- Tl8CaO5 [R-3m], carriers: both: HSE06 (remark: or more) electron mass in HSE06, in the heaviest direction 50 mₑ